DFT results

At the r²SCAN+rVV10 level, Sc2AlN3 [C2/m, monoclinic] (+0.75% [010]/[100] shear strain) shows a strain energy of 0.264 meV per atom and a tangential stress of 1.088 GPa. At the r2SCAN level, Sc2Se3 [Pnma, orthorhombic] (under biaxial strain of +1.5% in the (001) plane) shows a strain energy of 4.047 meV per atom and a mean biaxial stress (tension positive) of 1.992 GPa. According to TM, ScGaAlN3 [P3m1, trigonal] (under biaxial strain of +1.5% in the (0001) plane) has a strain energy of 6.818 meV per atom and a mean biaxial stress (tension positive) of 7.809 GPa. At the r2SCAN level, GeSi7 [P3m1, trigonal] (under biaxial strain of -1% in the (10-10) plane) shows a strain energy of 2.936 meV per atom and a mean biaxial stress (tension positive) of -2.312 GPa. At the PET-OMat-S (machine-learned potential) level, hexagonal MnCoGe [P63/mmc] (+2.4% biaxial strain in the (10-10) plane) shows a strain energy of 9.523 meV per atom and a mean biaxial stress (tension positive) of 4.911 GPa. At the PBEsol level, Mg2CuGaSe4 [I-42m, tetragonal] (uniaxial strain ε = +2.4% along [110]) shows a strain energy of 2.546 meV per atom and an applied uniaxial stress (σ > 0 for tension) of 1.414 GPa. According to PET-OMat-S (machine-learned potential), Zn3WN4 [I-42m, tetragonal] (under biaxial strain of -3% in the (100) plane) has a strain energy of 13.24 meV per atom and a mean biaxial stress (tension positive) of -5.679 GPa. According to PET-MAD-S 1.6 (machine-learned potential), wurtzite GaN (under biaxial strain of +1% in the (11-20) plane) has a strain energy of 2.780 meV per atom and a mean biaxial stress (tension positive) of 3.857 GPa. According to PET-OMat-S (machine-learned potential), Cs3Bi2Br9 perovskite (under biaxial strain of +1.5% in the (0001) plane) has a strain energy of 0.925 meV per atom and a mean biaxial stress (tension positive) of 0.233 GPa. According to rVV10, ottemannite Sn2S3 [Pnma, orthorhombic] (-1.5% biaxial strain in (001), no Poisson relaxation) has a strain energy of 3.079 meV per atom and a mean biaxial stress (tension positive) of -1.396 GPa. According to SevenNet-0 (machine-learned potential), rutile IrO2 (uniaxial strain ε = -1% along [100]) has a strain energy of 0.273 meV per atom and an applied uniaxial stress (σ > 0 for tension) of -0.784 GPa. According to HSE06, cubic perovskite BaMoO3 [Pm-3m] (+2.4% biaxial strain in the (001) plane) (remark: doubtful) has a strain energy of 8.900 meV per atom.